At the PET-OMat-S (machine-learned potential) level, hexagonal Pt1 Te2 Ti6 (P-62m) shows a heat of formation of -0.53 eV/atom.
At the DFT-PBEsol level, MgSn2Sb2 (Cmc21) shows an incompressibility of 36 GPa.
According to SevenNet-l3i5 (machine-learned potential), monoclinic S1 Sn1 Te1 (C2/m) (remark: doubtful: it includes the strain energy of another functional's geometry) has a heat of formation of -0.19 eV/atom.
At the DFT-r2SCAN level, orthorhombic Cd2 O4 Sn1 (Pbam) (ε_[001] = +1.5%, uniaxial) (remark: without LO-TO splitting) shows a highest-frequency Γ mode without LO–TO splitting of 607 cm-1.